{"formula": "Ni occupying Si sites at the coincidence-lattice interface of tetragonal MoSi2(110) against Ti-terminated TiN(111)", "case": "substituting on the most compressed Si site, one solute atom per 0.71 nm², matched at 4:9 surface cells, rotated by 0.1°, TiN strained by 0.9% and 0.6%", "xc": "r²SCAN", "remark": "not checked against measurements; an idealized interface, with no sites tried inside the TiN", "segregation energy from a substitutional site in bulk MoSi2 (negative if bound) [eV]": -0.57}
{"formula": "B at a Si site of the coincidence interface joining the (110) face of tetragonal MoSi2 to the (110) face of bcc Ta", "case": "one solute atom per 1.06 nm², matched at 3:7 surface cells, rotated by 24.7°, Ta strained by 1.4% and -3.1%", "xc": "RPBE", "remark": "not checked against measurements; an idealized interface, with no sites tried inside the Ta; the solute relaxes over 1 Å off that site", "segregation energy from a substitutional site in bulk MoSi2 (negative if bound) (most stable site) [eV]": -0.17}